We ran DFT-r2SCAN on monoclinic Sr3Ca2Ti2O7(O2)2 in C2/m, No. 12 and found that its magnetic moment is 0.00 μB/atom. When monoclinic potassium hexahydridoaluminate in P21/c, No. 14 is calculated with DFT-r2SCAN, the magnetic moment is 0.00 μB/atom. When tetragonal Ti5AlSb2 in I4/mcm, No. 140 is calculated with DFT-r2SCAN, the magnetic moment is 0.00 μB/atom. When rhombohedral NaLaTe2 in R-3m, No. 166 is calculated with r²SCAN+rVV10, the magnetic moment is 0.00 μB/atom. We ran DFT-PBE on orthorhombic Ba2Pt2Cd in Immm, No. 71 and found that its magnetic moment is 0.00 μB/atom. When B33 HfPt is calculated with DFT-PBE, the magnetic moment is 0.00 μB/atom. We ran DFT-r2SCAN on cubic SrPtP in P213, No. 198 and found that its magnetic moment is 0.00 μB/atom. When hexagonal molybdenum phosphide in P-6m2, No. 187 is calculated with DFT-PBE, the magnetic moment is 0.00 μB/atom.